According to optB88-vdW//rev-vdW-DF2, N adatom on Ru(0001) with 3.1 Me-amd per nm² preadsorbed (1.59 nm² cell, Me-amd: N,N'-dimethylacetamidinate) (remark: the same calculation in rev-vdW-DF2 missed its lab check on clean surfaces; the clean surface's cell may differ in width) has a shift in adsorption energy vs. the clean surface (positive if weaker) of 0.09 eV.
At the r2SCAN ΔSCF on r2SCAN+rVV10 geometries level, a surface Si atom (bonded to 2 Si and Ge, and to F of the adsorbate; 3.5 Å below the adsorbate-free surface's top heavy atom) beside reacted F2 (split into 2 × F (on Si)) on chlorine-passivated Si$_{0.5}$Ge$_{0.5}$(100)-2×1 surface (one Cl on each dimer atom) (coverage 0.82 per nm²) (remark: one random arrangement of the alloy; other products may be lower) shows a BE(Si 2p3/2) relative to E$_{vac}$ of the surface prior to adsorption (single-line experimental calibration) of 106.32 eV, a Si 2p3/2 core-level shift with respect to the substrate line of 1.01 eV, an initial-state contribution to the Si 2p3/2 core-level shift relative to the substrate peak of 0.63 eV and a final-state contribution to the Si 2p3/2 core-level shift relative to the substrate peak of 0.38 eV.
At the DFT (PBEsol) level, HfO$_{2}$ in the antipolar Pbca structure, dual-substituted on the cation sublattice with 6.25% La and 6.25% Ta (clamped to the polar phase's (001) plane at +2% biaxial strain, in its own lowest orientation, one quasi-random Hf28La2Ta2O64 cell) (remark: not checked against measurements) shows a total energy relative to the ferroelectric orthorhombic (Pca2_1) film of -17.8 meV per formula unit.
At the r2SCAN meta-GGA level, an O atom (bonded to 2 Ga and 1 Zn; 2.66 Å from the defect) at an O vacancy holding two H (charge +2; as one H on metal and a hydroxyl; the missing O was bonded to 2 Ga and 1 Zn; nearest metals Ga at 1.7 Å, Ga at 1.9 Å, Zn at 2.3 Å, Zn at 2.7 Å and Ga at 3.4 Å) in amorphous GaZnO_x (Ga/Zn = 1/1) (remark: such values missed their lab check; a learned potential made the glass) shows a ¹⁷O quadrupolar coupling constant C_Q of 4.48 MHz and a quadrupolar asymmetry of 0.67.
At the HSE06 hybrid DFT level, the Y-Cl pair (YZr–ClO) in monoclinic zirconia [P2$_{1}$/c] (charge +1, spin 1/2, on the O site with 3 Zr at a mean 2.09 Å, about C1 symmetry, nucleus: Zr with 6 O at 2.04 to 2.23 Å and 1 Cl at 2.57 Å, 4.92 Å from the atom with the most spin) (remark: this charge is never the stable one) shows a quadrupole interaction constant eQV_zz/h for zirconium-91 of -42.4 MHz, a η$_{EFG}$ of 0.32, a Voronoi atomic spin population ρ of 0.015 electrons, a spin-up minus spin-down s occupation in the atom's PAW sphere of 0.001 electrons, a p-projected spin magnetization within the atom's PAW sphere of 0.002 electrons and an atomic d spin population ρ$_{d}$ (PAW sphere) of 0.005 electrons.
At the r2SCAN on r2SCAN+rVV10 geometries level, the adsorbed product of the step O-H* + O-B(OH)2* → (O)2B(OH)* + H2O (earlier: BCl3 binds at O-H and loses Cl as HCl, then H2O replaces the grafted group's Cl with OH, releasing HCl (twice)) on amorphous SiO2 with 4.1 OH per nm² (coverage 0.69 per nm²) (remark: one small patch, and a learned potential made the glass; the surface is metastable, as it has a lower form; the product may have lower forms) shows an adsorption-induced vacuum level shift ΔE$_{vac}$ (relative to the surface without adsorbate) of 0.22 eV.
According to HISS, a Ga dangling bond (backed by three N) with added SH near the interface of SiO2 on the polar faces of GaN (0.7 Å into the GaN from interface 1, the Ga face, (0001), of GaN against SiO2) (remark: one site in one model; shallow levels aren't counted; a lower structure may be missing; the passivant also bonds to other atoms; a nearby site is lower; a lower state of another sort isn't counted; its depth differs with its charge) has an equilibrium charge state with E$_{F}$ = E$_{VBM}$ of GaN of 2 e and a q (E$_{F}$ at GaN CBM) of 0.00 e.
At the HSE06 on r2SCAN geometries level, Si$_{3}$Ge in the P-4m2 structure with 2.08% substitution of Si by Zn (7.5×10²⁰ cm⁻³) (ordered alloy, periodic array of neutral dopants, site beside 2 Si and 2 Ge, at the undoped r2SCAN lattice, site symmetry mm2, no spin-orbit coupling) (remark: not checked against measurements; another form is close in energy, and other methods may prefer it; unreliable, as the coarse k-mesh may polarize the carriers falsely) shows a magnetic moment per dopant atom of 0.47 μB, a site-projected magnetic moment of Zn of 0.03 μB and a spin magnetic moment on the atoms coordinating Zn of 0.12 μB.
At the optB88-vdW on rev-vdW-DF2 geometries level, an ordered monolayer of the carboxylic acid C9H18O2 (R-COOH → RCOO* + ½ H2, R = octyl) on clean platinum (111) surface (5 molecules per nm², 1 per cell) (remark: this kind of calculation missed its lab check; such changes were mostly too negative; noisy by about 0.05 eV) shows a work function shift ΔΦ on coating of -2.14 eV.
At the optB88-vdW//rev-vdW-DF2 level, RhCl3 adsorbed on Al/Rh-terminated RhAl(110) precovered with 7.9 CH3 per nm² (1.01 nm² cell) (remark: the same calculation in rev-vdW-DF2 missed its lab check on clean surfaces; an adsorbed state may be short-lived; it may split as it lands) shows a shift in adsorption energy vs. the clean surface (positive if weaker) of 2.83 eV.
At the PBEsol on r2SCAN+rVV10 geometries level, a polar Pca2_1 ZrO$_{2}$(001) slab between the Ti faces of two TiN(111) electrodes shorted together (8 cation planes thick, rock-salt TiN strained to fit the film, abrupt single-domain model, polarization counted from cubic fluorite, with 1 O removed for each outermost cation at its top interface) (remark: not checked against measurements; a band edge is near the Fermi level in r2SCAN+rVV10, so carriers may spill into the film; electrons in the film probably pin an interface's barrier; such voltages were far off in lab checks, mostly with the wrong sign) shows a built-in voltage V$_{bi}$ (top minus bottom electron barrier, D = 0) of 0.07 V.
According to r2SCAN meta-GGA, a freestanding 1.11-nm-thick (001)-oriented thin film of nickel monosilicide [Pnma] (16 atomic layers, both faces Si-terminated and cut 0.59 Å above the next Ni layer, with 5.9 O atoms/nm² adsorbed in an ordered layer on the top face, 300 K, current along [100]) (remark: not checked against measurements) has a width-normalised ballistic conductance for a chemical potential shift of -0.2 eV of 6.42 G₀/nm, a width-normalised ballistic conductance for a chemical potential shift of -0.1 eV of 7.07 G₀/nm, a width-normalised ballistic conductance for a chemical potential shift of +0.1 eV of 6.75 G₀/nm and a width-normalised ballistic conductance for a chemical potential shift of +0.2 eV of 7.32 G₀/nm.
According to r2SCAN meta-GGA, an O atom (bonded to 2 In and 2 Ga; 3.34 Å from the defect) at an O vacancy with one H 3.6 Å away (charge -1; as H on metal; the missing O was bonded to 3 In and 1 Ga; the metals nearest to the vacant site are Zn at 1.5 Å, Ga at 1.6 Å, In at 2.5 Å, Zn at 2.8 Å and Zn at 3.5 Å) in amorphous In-Ga-Zn oxide (In:Ga:Zn = 3:1:2) (remark: such values missed their lab check; a learned potential made the glass; it may ionize in a larger cell; metals trap two of the electrons, and in HSE06 such forms are almost never as stable as charge +1; the sign means little, as η is near 1) has a ¹⁷O quadrupolar coupling constant C_Q of -1.21 MHz and a quadrupolar asymmetry of 0.95.
At the harmonic transition-state theory on RPBE//rev-vdW-DF2 level, the surface reaction MoO(C$_{6}$H$_{6}$)_ads → Mo(C$_{6}$H$_{6}$)_ads + O_ads on Mo(110) with 10.7 × 10¹⁴ cm⁻² of preadsorbed O (1.12 nm² cell) (remark: the layer rearranges into a higher form than its reference, and a lower one may exist; the layer has a lower arrangement that the search missed; the barrier may be far too high, as the path may not begin at the reactant's lowest pose; may be too fast, as any rise to the separated fragments isn't counted) shows a decadic logarithm of the forward rate coefficient in s⁻¹ at 200 °C of -6.6 and a decadic logarithm of the forward rate coefficient in s⁻¹ at 400 °C of -0.7.
At the DFT (PBEsol) level, the band of the wag of NH2 bonded to Si (the lower in wavenumber of 2 such; one mode per cell) at the reacting site after the step N-H* + SiMe3(NMe2) → N-SiMe3* + HNMe2 on (NH$_{2}$ + H)/Si(100)-(2×1) with one pair on every dimer and all pairs oriented alike along the row (1.2 nm² cell) (remark: not checked against measurements; the product may have lower forms; rough, from few k-points) shows a total in-plane IR intensity per cell (both components added) of 430 km/mol.
At the r2SCAN meta-GGA level, an O atom (bonded to 3 Ga and 1 Zn; to 2 Ga and 1 Zn without the defect; 3.47 Å from the defect) at interstitial H (charge -1; as a hydroxyl; nearest metals Zn at 2.4 Å, Ga at 2.4 Å, Ga at 2.4 Å, Zn at 2.5 Å and Ga at 2.6 Å) in amorphous GaZnO_x (Ga/Zn = 2/1) (remark: not checked against measurements; a learned potential made the glass; metals trap two of the electrons; includes a lasting rearrangement of the glass; without the cell's charged background, about 0.2 eV higher per unit of positive charge; with the core hole its sign may differ) shows an initial-state chemical shift of the O 1s binding energy from its mean in the defect-free film of -0.56 eV and an initial-state ΔBE(O 1s) vs. the same atom without the defect of 0.08 eV.